Simulation summary

With PBEsol, we obtain for the Al adatom on La-terminated C15 Al2La(111) (ideal cut) (remark: the same calculation in r2SCAN missed its lab check on pure metals' adatoms; another, rearranged cut of this plane is lower; this ideal face wouldn't be stable in equilibrium) a barrier height for migration of 0.38 eV and a sum of formation and migration energies for diffusion, stoichiometric composition at 300 °C of 1.47 eV.
Calculations on migration of the F interstitial in bcc Nb (path: the lowest for long-range travel) with RPBE (remark: an unconfirmed saddle) yield a barrier height for migration of 0.45 eV.